amorphous InGaO_x (In/Ga = 3/1), O atom (bonded to 3 In and 1 Ga at 2.02 to 2.36 Å), melt-quench model no. 8, without defects
functional: DFT (r2SCAN)
remark: such values missed their lab check; a learned potential made the glass
quadrupole coupling C_Q of ¹⁷O: 2.03 MHz
field-gradient asymmetry η: 0.53

a-In–Ga–Zn–O with cation ratio In:Ga:Zn = 2:1:3, O atom (bonded to 1 In and 3 Zn; 3.21 Å from the defect) at an O vacancy (charge 0; the missing O was bonded to 1 In and 3 Zn; nearest metals In at 1.4 Å, Zn at 1.9 Å, Zn at 2.0 Å, Zn at 2.2 Å and Zn at 3.2 Å)
functional: DFT (r2SCAN)
remark: not checked against measurements; a learned potential made the glass; with the core hole its sign may differ
initial-state O 1s binding-energy shift (relative to its element's mean in the defect-free film): -0.15 eV
initial-state O 1s binding-energy shift (relative to the same atom without the defect): 0.14 eV

H/Si(110) (1 ML, one H on each top Si), O atom (in C5H3F6O2; bonded to C, and to Si of the surface; accepting an H bond from O) of reacted hexafluoroacetylacetone (enol) (turned into C5H3F6O2 (with H from the slab, on Si)), surface concentration Γ = 0.80 nm⁻²
functional: PBEsol ΔSCF on r²SCAN+rVV10 geometries
remark: not checked against measurements; other products may be lower
core-level O 1s binding-energy shift (relative to O bonded to C in gaseous Hhfac): -2.05 eV

a-In–Ga–Zn–O with cation ratio In:Ga:Zn = 3:1:1, In atom (bonded to 5 O at 2.07 to 2.23 Å), melt-quench model no. 6, without defects
functional: DFT (r2SCAN)
remark: such values missed their lab check, which had only other elements; a learned potential made the glass
quadrupole coupling C_Q of ¹¹⁵In: -160 MHz
field-gradient asymmetry η: 0.08

gas-phase ion-pair formation e⁻ + Hf(NMe2)3(OAc) → Hf(NMe2)2(OAc)⁺ + NMe2⁻ + e⁻
functional: PBE0-D3(BJ)//ωB97X-D3(BJ)
remark: not checked against measurements
thermochemical threshold energy at 0 K: 8.45 eV

wurtzite gallium nitride, phosphorus-beryllium pair (P_N–Be_Ga), charge 0, spin 1/2, about Cs symmetry, nucleus: N with 1 Be at 1.74 Å and 3 Ga at 1.94 to 1.97 Å, 3.02 Å from the atom with the most spin
functional: r²SCAN on HSE06 geometries
remark: the sign means little, as η is near 1
quadrupole coupling eQVzz/h of ¹⁴N: -0.89 MHz

HZO (space group Pc), hydrogen-fluorine pair (H_i–F_O), on the O sublattice with 1 Hf and 2 Zr neighbours, average bond length 2.11 Å, total magnetization 0 μB for q = +2 and 1 μB for q = +1
functional: HISS
remark: one charge is never the lowest (negative U); the pair isn't bound at some charges
mass-weighted displacement ΔQ between the charge states (+2/+1): 1.76 amu^½ Å
largest displacement of an atom between the charge states (+2/+1): 0.16 Å

Cl migration at Ru(0001) (toward the bulk), 1.7 chlorine atoms per square nanometre, from its most stable site on the surface to its most stable site 2.15 to 4.3 Å down
functional: BEEF-vdW + harmonic transition-state theory on rescaled rev-vdW-DF2 geometries and vibrations
remark: not checked against measurements; rough, as the saddle is mainly a motion of other atoms; the saddle leads to a state with a displaced host atom
log10 of the rate constant in s⁻¹ (200 °C): -82.9
log10 of the rate constant in s⁻¹ (300 °C): -66.4
log10 of the rate constant in s⁻¹ (400 °C): -54.7

amorphous GaZnO_x (Ga/Zn = 2/1), O atom (neighbours Ga at 1.90 Å (which has 4 O), Ga at 1.90 Å (4 O), Ga at 2.01 Å (5 O), Zn at 2.22 Å (5 O); 2.72 Å from the defect) at an O vacancy (charge +2; the missing O was bonded to 2 Ga and 1 Zn; nearest metals Zn at 2.4 Å, Ga at 2.5 Å, Ga at 2.8 Å, Ga at 2.9 Å and Zn at 3.3 Å), convolved with a 1 eV broadening function, energies calibrated on the observed peak of ZnO
functional: LAK with a full core hole on r²SCAN geometries
remark: such values missed their lab check; a learned potential made the glass
onset of the O K-edge absorption (where the cross-section reaches 0.25 Mb): 532.75 eV
centroid of the O K-edge absorption (over 528 to 548 eV): 538.79 eV
peak energy of the O K-edge absorption (1st of 4 peaks): 534.5 eV
peak energy of the O K-edge absorption (2nd of 4 peaks): 537.2 eV
peak energy of the O K-edge absorption (3rd of 4 peaks): 539.4 eV
peak energy of the O K-edge absorption (4th of 4 peaks): 542.9 eV

wurtzite AlN (space group P63mc), Li on Al's site next to Sc on Al's site, charge +1, spin 3/2, about Cs symmetry, nucleus: Al with 4 N at 1.87 to 1.89 Å, 3.81 Å from the atom with the most spin, mean of 2 alike
functional: hybrid DFT (HSE06)
quadrupole coupling eQVzz/h of ²⁷Al: 3.75 MHz
field-gradient asymmetry η: 0.49
net spin on the atom (in its Voronoi cell): -0.003 electrons
net s spin on the atom (in its PAW sphere): -0.003 electrons
net p spin on the atom (in its PAW sphere): -0.005 electrons
net d spin on the atom (in its PAW sphere): 0.004 electrons

interstitial Co in amorphous La2Hf2O7, in charge state -1, E_F = (E_VBM + E_CBM)/2, averaged over the most favourable site per cell
functional: DFT (r2SCAN)
remark: not checked against measurements; a learned potential made the glass
solution energy (against bulk Co): 3.56 eV
solution energy (against a free Co atom): -1.06 eV

Hf single atom on defective free-standing 1H-WSe2 monolayer with a four-atom vacancy (1 W + 3 neighbouring Se) cut from the upper side, landing site when arriving from above
functional: r²SCAN+rVV10
remark: this method missed its lab check
height above the sheet's mid-plane: -0.10 Å